Compound & Functional & Remark & ΔE$_{diss}$(0 K) [eV] \\
\hline
the gas-phase dissociation AlH3(NEtMe2)⁺ → AlH3⁺ + NEtMe2 & ωB97M-V//ωB97X-D3(BJ) & not checked against measurements & 3.24 \\
gas-phase fragmentation [Pd(OAc)$_2$]⁺ → [Pd(OAc)]⁺ + OAc & ωB97M-V//ωB97X-D3(BJ) & not checked against measurements & 2.50 \\